Computed values

surface step CH2CHCO* + O* → CHCHCO* + OH* on the (0001) face of ruthenium | optB88-vdW//rev-vdW-DF2 (remark: not checked against measurements) | ΔE_rxn (species adsorbed separately) 0.38 eV
bond-breaking step CH3OH* → CH2OH* + hydrogen adatom on rhodium (111) with a preadsorbed CO density of 9.9 nm⁻², in-plane cell area 1.01 nm² | rev-vdW-DF2 (remark: not checked against measurements) | ΔE_rxn (species adsorbed separately) 0.60 eV